rhombohedral Ag₂Cd₃P₁₀ (R3m, no. 160), Ge on the P site (Ge_P), site at 0 0 0.53, multiplicity 3, Wyckoff letter a by r²SCAN with HSE06 band edges → no. of unpaired e⁻ (charge 0) 1, no. of unpaired e⁻ (charge -1) 0.00